{"compound": "CaSr₃BaTe₅", "space_group": "Cm", "method": "PBEsol", "formation enthalpy [eV atom⁻¹]": -1.72}